* 312 MAX phase Zr$_3$C$_2$Sn, neutral C vacancy (V$_\text{C}$), vs. pure elements, 36 atoms/cell: PET-MAD-S 1.6 (machine-learned potential) formation energy E$_f$ 2.71 eV
* SnSi$_3$CGe$_3$ in No. 25: DFT (PBEsol) DOS near E$_F$ (about ±0.4 eV) 0.197 states/eV per atom
* Co$_2$AgAl$_3$ in No. 123: SevenNet-l3i5 (machine-learned potential) min. optical phonon freq. at Γ (imag. as negative) 44.94 cm-1
* Ag$_5$PO$_4$Te in No. 129: DFT (r2SCAN) lattice constant a 6.988 Å, cell length c 7.383 Å
* VPd$_5$Cu$_4$ in No. 123, (101) slab, 11.8 Å thick film: DFT (PBEsol) workfunction 4.69 eV
* Au$_7$Sb$_3$ in No. 2, neutral Au vacancy (V$_\text{Au}$) (site 1 of 4), 30-atom host supercell: DFT (r2SCAN) DOS near E$_F$ (about ±0.4 eV) 0.366 states/eV per atom
* Sn2Te3 in Pnma, sheet, 1 layer: hybrid DFT (HSE06) computed lowest direct band-gap energy E$_{dir}$ 0.540 eV
* Zr$_2$Pd$_2$InBi in No. 122: DFT (r2SCAN) E$_f$ -0.71 eV per atom
* MgLaCu$_2$Al in No. 119, (100) slab, 6.2 Å thick film: r2SCAN+SOC workfunction 3.46 eV
* Rb2CuCl2Br2 in P21/c, Ag substituting for Cu, 1 in 4: PBEsol+D3(BJ) (remark: doubtful: the k-mesh, or the interpolation on it, may be too coarse) net spin magnetic moment per cell 0.000 μ_B, largest on-site spin moment 0.000 μ_B
* L12 MnNi3 in Pm-3m: hybrid DFT (HSE06) (remark: doubtful: the average over energy may be far from the value at the Fermi level itself, and can even change the other way) DOS near E$_F$ (about ±0.4 eV) 0.334 states/eV per atom, spin polarization near E$_F$ -35.41 %
* CoCu$_3$Al$_6$ in No. 156: TM DOS near E$_F$ (about ±0.4 eV) 0.209 states/eV per atom
* FeAlGe in No. 129: hybrid DFT (HSE06) (remark: doubtful: it includes the strain energy of another functional's geometry) E$_f$ 0.13 eV per atom
* NbRh in P21/m: DFT (r2SCAN) lattice constant a 2.823 Å, b-axis lattice constant 4.606 Å, cell length c 4.905 Å, density ρ 10.27 g/cm^3, ⟨d$_{NN}$⟩ 2.612 Å, angle between the a and c axes of the conventional cell 96.64 °
* CsGaH$_4$ in No. 62, (100) slab, 4.9 Å thick film: hybrid DFT (HSE06) VBM depth below vacuum 7.07 eV
* FrLiWO$_4$ in No. 82, neutral W vacancy (V$_\text{W}$), 28-atom host supercell: hybrid DFT (HSE06) (remark: doubtful: the cell's symmetry or starting geometry may have kept it from a lower structure) computed largest eigenvalue gap in the neighborhood of the Fermi level 3.189 eV, computed electronic gap between occupied and empty levels 3.189 eV, net spin magnetic moment per cell 6 μ_B, largest on-site spin moment 1.290 μ_B
* La$_2$Ni$_3$AuAs$_4$ in No. 115, neutral La vacancy (V$_\text{La}$), 30-atom host supercell: DFT (r2SCAN) DOS near E$_F$ (about ±0.4 eV) 0.487 states/eV per atom
* Sr$_2$In$_3$Bi$_2$ in No. 12, (100) slab, 11.2 Å thick film: HSE12+SOC computed band gap 0.00 eV
* Ga2SiS in I-42d: DFT (PBEsol) bulk elastic modulus 69 GPa
* NbPd$_2$, slab model of the (010) surface, ≈10 Å thick, Pd → Pt substitution at the outermost Pd sites: DFT (r2SCAN) workfunction 4.67 eV
* Zr$_3$Zn$_4$In$_2$ in No. 12, (001) slab, 14.7 Å thick film: DFT (r2SCAN) DOS near E$_F$ (about ±0.2 eV) 0.426 states/eV per atom
* Ca$_3$PtAl$_3$Sn$_2$, slab model of the (10$\bar{1}$0) surface, roughly 12 angstroms thick, using the ordered phase's crystallographic axes: hybrid DFT (HSE06) DOS near E$_F$ (about ±0.2 eV) 0.356 states/eV per atom
* Mo$_2$RuNi in No. 139, (100) slab, 7.6 Å thick film: DFT (PBEsol) workfunction 4.55 eV
* V$_3$Mo$_5$N$_8$ in No. 10: r2SCAN+rVV10 DOS near E$_F$ (about ±0.4 eV) 0.359 states/eV per atom